Calculated properties

Q: What does r2SCAN+rVV10 shifted to the HSE06 gap give for C<sub>10</sub>H<sub>12</sub>Se<sub>4</sub> (P2<sub>1</sub>/c, #14)?
A: The energy at which direct absorption first reaches 1 per micrometre is 3.96 eV, the computed absorption onset relative to the band gap is 0.04 eV, the energy at which direct absorption first reaches 10 per micrometre is 4.60 eV, the direct absorption coefficient at 589 nm is 0.00 per μm and the ideal solar cell efficiency η (thickness L = 0.5 μm, direct absorption) is 0.0 %.

Task: estimate the r2SCAN result for L21 YbPd<sub>2</sub>Sn.
Answer: ω<sub>p</sub> 5.07 eV, rms electron group velocity at E<sub>F</sub> 2.97 ×10⁵ m/s, λ × ρ<sub>0</sub> 9.86 ×10⁻¹⁶ Ω m² and current spin polarization 36 %

Task: estimate the r2SCAN+rVV10 result for CsYbCoS<sub>3</sub> (Cmcm, #63).
Answer: mean Bader charge on cesium atoms 0.82 e, mean Bader charge on ytterbium atoms 1.80 e, mean Bader charge on cobalt atoms 0.85 e and mean Bader charge on sulfur atoms -1.16 e

Task: estimate the r2SCAN result for ZrTiIr2 (Cmcm).
Answer: perceptual lightness L* 77, a* -1, CIELAB b* 0.00 and CIELAB chroma C* 1